We ran Boltzmann equation in PET-MAD, on a structure that the potential relaxed and DFT didn't, with Na's mass set to 6.9 on tetragonal NaPN₂ (I4̄2d) (temperature: 300, mass of: Na, mass: 6.9) and found that its relative coherence contribution to the lattice thermal conductivity at 300 K (BTE, machine-learned potential, mass of one element modified) is 1.98 %, its four-phonon scattering fraction for heat-carrying phonons at 300 K (BTE, MLIP, one element's mass changed) is 9.1 %, its phonon mean free path at 50% cumulative lattice thermal conductivity at 300 K (BTE, machine-learning potential, one element's mass changed) is 50.1 nm, its lattice thermal conductivity along the a axis at 300 K from the Boltzmann transport equation using a machine learning interatomic potential, with the mass of one element altered is 25.37 W/(m·K), its MLIP-based phonon thermal conductivity in the b direction at 300 K from Boltzmann transport theory with one element's mass artificially altered is 25.37 W/(m·K) and its lattice thermal conductivity along the c axis at 300 K (BTE, machine-learning potential) with the atomic mass of one element changed is 17.74 W/(m·K).

When Sc2GaTe (P63/mmc) is calculated with DFT-r2SCAN, the ΔEf is -0.85 eV/atom.